compound & case & functional & remark & result \\
\hline
SnF4 adsorbed on the clean Cu(111) surface & coverage 1.14 per nm², intact & rev-vdW-DF2 & the same calculation in r2SCAN+rVV10 missed its lab check; partly dissociated, with a bond stretched by over 18% & adsorption energy (negative if bound) -2.31 eV \\
AlCl3 adsorbed on silicon (100)-(2×1) terminated with one F per dimer atom & coverage 0.85 per nm², intact & HSE06-D3//r2SCAN+rVV10 & not checked against measurements; counts from the monomer, though the vapour can be largely dimers; at best metastable, as a reacted form is lower in r2SCAN+rVV10 & adsorption energy (negative if bound) -1.07 eV \\
EtCpH on Ru(10-15) & EtCpH: 1-ethylcyclopentadiene & RPBE//rev-vdW-DF2 & the same calculation in rev-vdW-DF2 missed its lab check & adsorption energy (negative if bound) -1.35 eV; formation energy (against CH4(g) and H2(g)) 6.59 eV \\
AlMe2Cl adsorbed on hydroxylated monoclinic HfO2(-111), with 2.3 terminal OH and 2.3 bridging OH per nm² & coverage 0.76 per nm², intact & RPBE-D3//r2SCAN+rVV10 & not checked against measurements; counts from the monomer, though the vapour can be largely dimers & adsorption energy (negative if bound) -1.95 eV \\